Simulation summary

| Formula | Space group | System | Functional | off-centre shift of cobalt relative to the lattice site [angstrom] |
|---|---|---|---|---|
| 4H-silicon carbide | P63mc | cobalt on the silicon site, 4H polytype, hexagonal silicon site, q = -2, 3 unpaired spins | DFT-r2SCAN | 0.01 |